1. Al4P2AsSb in P3m1: DFT (PBEsol) softest optical mode frequency at q = 0 (negative if unstable) 46.76 1/cm